Simulation summary

## AlCOY (space group R-3m, no. 166)
LDA results
hole effective mass (harmonic mean over directions): 0.415 m_e

## BeCN2 (space group I-4m2, no. 119)
LDA results
remark: doubtful
hole effective mass (harmonic mean over directions): 0.731 m_e

## Ac4N2O3 (space group C2/m, no. 12)
TASK results
remark: doubtful
hole effective mass (harmonic mean over directions): 2.509 m_e

## AlAuHf (space group F-43m, no. 216)
AM05 results
hole effective mass (harmonic mean over directions): 1.023 m_e

## CdHgS4Zn2 (space group P-42m, no. 111)
r²SCAN results
hole effective mass (harmonic mean over directions): 0.320 m_e
highest zone-center phonon frequency of the computed cell: 305.6 1/cm
alloy formation enthalpy from the P-43m parent compounds Cd3HgS4 and Zn3HgS4: 5.535 meV per atom

## HgMg2SSe2 (space group P3m1, no. 156)
r2SCAN+D3(BJ)+SOC results
hole effective mass (harmonic mean over directions): 0.287 m_e

## SrGa2H6 (space group R3m)
r2SCAN+D3(BJ) results
remark: doubtful
hole effective mass (harmonic mean over directions): 1.160 m_e

## Br2Cl3Cs2ITh (space group Fmm2, no. 42)
r2SCAN+D3(BJ) results
hole effective mass (harmonic mean over directions): 1.002 m_e
highest zone-center phonon frequency of the computed cell: 282.6 1/cm

## BaScSe2F (space group P4/mmm)
r²SCAN results
hole effective mass (harmonic mean over directions): 0.424 m_e

## Ge2I6Mg (space group C2/m, no. 12)
r2SCAN+rVV10 results
remark: doubtful
hole effective mass (harmonic mean over directions): 0.907 m_e

## Ag2ZnHfTe4 (space group I-4)
r²SCAN results
hole effective mass (harmonic mean over directions): 0.523 m_e

## Hf2S5SeZr (space group Cm, no. 8)
mBEEF results
hole effective mass (harmonic mean over directions): 1.453 m_e
alloy formation enthalpy from the Cm parent compounds Hf2ZrS6 and Hf2ZrSe6: -0.414 meV per atom

## Cu2GeS3 (space group Cmc2_1, no. 36)
MGGAC results
remark: doubtful
hole effective mass (harmonic mean over directions): 0.531 m_e

## Al3PO7 (space group R3m)
TASK results
hole effective mass (harmonic mean over directions): 2.836 m_e

## K3NaS2 (space group P-4m2, no. 115)
PBEsol results
hole effective mass (harmonic mean over directions): 3.099 m_e
G_VRH: 8.68 GPa
isotropic Young's modulus in the Voigt–Reuss–Hill (VRH) scheme: 23.04 GPa
C11: 34.34 GPa
C12: 19.06 GPa

## AsGaIn2P2 (space group C2, no. 5)
r²SCAN results
hole effective mass (harmonic mean over directions): 0.160 m_e
highest zone-center phonon frequency of the computed cell: 344.0 1/cm
alloy formation enthalpy from the C222 parent compounds Ga3P2As and In3P2As: 13.72 meV per atom

## Cd2Mg2SSeTe2 (space group Amm2, no. 38)
PBEsol results
hole effective mass (harmonic mean over directions): 0.303 m_e
G_VRH: 14.08 GPa
isotropic Young's modulus in the Voigt–Reuss–Hill (VRH) scheme: 38.24 GPa
highest zone-center phonon frequency of the computed cell: 302.0 1/cm
alloy formation enthalpy from the Amm2 parent compounds Cd2Mg2SSe3 and Cd2Mg2STe3: 3.651 meV per atom
Poisson's ratio from the Hill-averaged bulk and shear moduli: 0.358

## NaLuBi2O6 (space group R3)
r²SCAN results
hole effective mass (harmonic mean over directions): 1.621 m_e

## O7Ti2Tl2 (space group C2/m, no. 12)
PBEsol results
hole effective mass (harmonic mean over directions): 1.362 m_e
G_VRH: 30.30 GPa
isotropic Young's modulus in the Voigt–Reuss–Hill (VRH) scheme: 83.49 GPa
highest zone-center phonon frequency of the computed cell: 832.8 1/cm
Poisson's ratio from the Hill-averaged bulk and shear moduli: 0.378
longitudinal sound speed in the polycrystalline material: 4.911 km/s

## Cd2SSe3Zn2 (space group P3m1, no. 156)
PBEsol results
hole effective mass (harmonic mean over directions): 0.267 m_e
G_VRH: 20.23 GPa
isotropic Young's modulus in the Voigt–Reuss–Hill (VRH) scheme: 54.51 GPa
C11: 85.93 GPa
C12: 46.33 GPa

## Mg2Se4Sn (space group I-42m, no. 121)
PBEsol results
hole effective mass (harmonic mean over directions): 0.530 m_e
G_VRH: 10.77 GPa
isotropic Young's modulus in the Voigt–Reuss–Hill (VRH) scheme: 28.17 GPa
C11: 32.58 GPa
C12: 15.02 GPa

## AuLa2LiO2Te2 (space group P-4m2, no. 115)
MVS results
hole effective mass (harmonic mean over directions): 0.498 m_e

## Cl6K2S (space group Fm-3m, no. 225)
HLE17 results
hole effective mass (harmonic mean over directions): 2.906 m_e

## In3Ga2As4P (space group Cm)
r2SCAN+D3(BJ) results
hole effective mass (harmonic mean over directions): 0.091 m_e
alloy formation enthalpy from the Imm2 parent compounds Ga5As4P and In5As4P: 19.99 meV per atom

## Al2CaSe4 (space group I422, no. 97)
HLE17 results
hole effective mass (harmonic mean over directions): 1.258 m_e

## AgCdKS2 (space group P2/c, no. 13)
r²SCAN results
hole effective mass (harmonic mean over directions): 1.045 m_e

## BaCa2S3 (space group Immm, no. 71)
PBEsol results
hole effective mass (harmonic mean over directions): 0.691 m_e

## Na4AuI2Cl (space group P2/m)
PBEsol+D3 results
remark: doubtful
hole effective mass (harmonic mean over directions): 0.627 m_e

## AgAuRb2Se2 (space group C2/m, no. 12)
WC results
hole effective mass (harmonic mean over directions): 0.401 m_e

## Ca4F4SSe (space group C2/m, no. 12)
r2SCAN+D3(BJ)-ATM results
remark: doubtful
hole effective mass (harmonic mean over directions): 1.038 m_e

## Cs2PdSe2 (space group Immm)
WC results
hole effective mass (harmonic mean over directions): 1.025 m_e

## Cd4S3Te (space group P3m1)
HLE16 results
hole effective mass (harmonic mean over directions): 0.489 m_e